Calculated properties

With DFT-r2SCAN, we obtain for SnGeSi4 [P3m1] an a-axis lattice constant of 4.002 Å, a unit cell dimension c of 9.844 Å, a density ρ of 3.693 g/cm3, a mean nearest-neighbour distance of 2.410 Å, a min. Si–1NN distance of 2.342 Å and a longest Si bond length in the first coordination shell of 2.592 Å.

Calculations on chalcopyrite cadmium germanium diphosphide [I-42d] with DFT-r2SCAN yield an a-axis lattice constant of 5.760 Å, a unit cell dimension c of 10.83 Å, a density ρ of 4.565 g/cm3, a mean nearest-neighbour distance of 2.394 Å and an average distance from Cd to its 4 nearest neighbors of 2.564 Å. As measured, it has a = 5.74 Å and a density of 4.48 g/cm³ (chalcopyrite).

With r2SCAN+D3(BJ), we obtain for YHBr2 [P6_3/mmc] an a-axis lattice constant of 3.816 Å, a unit cell dimension c of 14.04 Å, a density ρ of 4.684 g/cm3 and a mean nearest-neighbour distance of 2.559 Å.

With DFT-r2SCAN, we obtain for In2GaAs2Sb [P3m1] (+0.8% [0001] uniaxial strain) an a-axis lattice constant of 4.315 Å, a unit cell dimension c of 10.74 Å, a density ρ of 5.474 g/cm3, a mean nearest-neighbour distance of 2.597 Å, a min. Ga–1NN distance of 2.469 Å and a longest Ga bond length in the first coordination shell of 2.593 Å.

Calculations on ReRh2 [Cmcm] (-1% biaxial strain in the (010) plane) with DFT-r2SCAN yield an a-axis lattice constant of 2.676 Å, a lattice parameter b of 14.29 Å, a unit cell dimension c of 4.297 Å, a density ρ of 15.84 g/cm3, a mean nearest-neighbour distance of 2.645 Å and a min. Re–1NN distance of 2.657 Å.

Calculations on Ag2CdSiSeTe3 [Cm] (-1.2% biaxial strain in the (100) plane) with DFT-HSE06 yield an a-axis lattice constant of 8.726 Å, a lattice parameter b of 8.712 Å, a unit cell dimension c of 7.515 Å, a density ρ of 5.705 g/cm3, a mean nearest-neighbour distance of 2.525 Å and a min. Si–1NN distance of 2.293 Å.

Calculations on MgPd3Cu2 [P-3m1] with DFT-r2SCAN yield an a-axis lattice constant of 4.279 Å, a unit cell dimension c of 5.238 Å, a density ρ of 9.411 g/cm3 and a mean nearest-neighbour distance of 2.588 Å.

Calculations on CaLaGaSi [Amm2] with DFT-r2SCAN yield an a-axis lattice constant of 4.094 Å, a lattice parameter b of 4.557 Å, a unit cell dimension c of 11.15 Å, a density ρ of 4.418 g/cm3 and a mean nearest-neighbour distance of 2.860 Å.

With DFT-PBEsol, we obtain for A-type Lu2O3 [P-3m1] an a-axis lattice constant of 3.555 Å, a unit cell dimension c of 5.712 Å, a density ρ of 10.57 g/cm3, a mean nearest-neighbour distance of 2.210 Å and an average distance from Lu to its 7 nearest neighbors of 2.310 Å. As measured, Lu2O3 (Ia-3) has a density of 9.42 g/cm³ (theoretical density).

With DFT-r2SCAN, we obtain for KIrS2 [R3m] an a-axis lattice constant of 3.692 Å, a unit cell dimension c of 20.50 Å, a density ρ of 6.081 g/cm3 and a mean nearest-neighbour distance of 2.580 Å.

Calculations on Cd2HgZnSe4 [Cm] with DFT-HSE06 yield an a-axis lattice constant of 14.17 Å, a lattice parameter b of 4.264 Å, a unit cell dimension c of 7.404 Å, a density ρ of 6.079 g/cm3, a mean nearest-neighbour distance of 2.567 Å and a conventional unit-cell parameter β of 99.87 deg.

With DFT-HSE06, we obtain for MgTl2SiSe4 [I-42m] (ε_biax = +2% in the (001) plane) an a-axis lattice constant of 8.313 Å, a unit cell dimension c of 6.524 Å, a density ρ of 5.725 g/cm3, a mean nearest-neighbour distance of 2.575 Å, a min. Se–1NN distance of 2.294 Å and a longest Se bond length in the first coordination shell of 2.294 Å.

With DFT-r2SCAN, we obtain for ScTiCu4Al2 [P4/mmm] an a-axis lattice constant of 4.295 Å, a unit cell dimension c of 6.052 Å, a density ρ of 5.965 g/cm3 and a mean nearest-neighbour distance of 2.606 Å.

Calculations on CuAuCdGeS3Te [P1] (at 2 GPa) with DFT-HSE06 yield an a-axis lattice constant of 5.740 Å, a unit cell dimension c of 6.768 Å, a density ρ of 6.162 g/cm3, a mean nearest-neighbour distance of 2.348 Å, a min. Cu–1NN distance of 2.288 Å and a longest Cu bond length in the first coordination shell of 2.601 Å.

With DFT-r2SCAN, we obtain for NbNi2 [Cmcm] an a-axis lattice constant of 7.803 Å, a lattice parameter b of 4.491 Å, a unit cell dimension c of 4.442 Å, a density ρ of 8.972 g/cm3, a mean nearest-neighbour distance of 2.532 Å and a min. Ni–1NN distance of 2.532 Å.

With r2SCAN+rVV10, we obtain for SnTi2Se6 [C2/m] an a-axis lattice constant of 12.62 Å, a lattice parameter b of 3.656 Å, a unit cell dimension c of 10.54 Å, a density ρ of 5.245 g/cm3, a mean nearest-neighbour distance of 2.554 Å and a conventional unit-cell parameter β of 116.3 deg.